scheelite-type lead(II) molybdate was studied in HSE06, where its calculated band gap equals 3.74 eV.
Within r2SCAN, Ti4MoN4 (I4/m) is found to have a net magnetic moment of 0.00 μB/atom.
Si2C (disilicon carbide) (P4_32_12, no. 96) was studied in r2SCANh, of the electrons alone, at long wavelengths, where its birefringence equals 0.049 and its refractive index equals 3.600.
BiTa3S6 (P6322) was studied in r2SCAN, where its volume equals 20.8 Å³/atom.